First-principles data

Within r²SCAN, ScCrS3 (P6322) is found to have a volume of 19.1 Å³ per atom.

Within r²SCAN, TiAuIn (R3m) is found to have a volume of 20.8 Å³ per atom.

Within r²SCAN, KBa$_{3}$Ta$_{4}$O$_{12}$ (Im-3m) is found to have a volume of 13.5 Å³ per atom.

Pb4Zr3TiO12 (I4mm) was studied in r²SCAN, where its volume equals 14.2 Å³ per atom.